DFT results

The (110) face of cubic diamond (C) (20.1 Å film with H-terminated surfaces) was studied in DFT (PBEsol), where its ionisation energy equals 2.95 eV.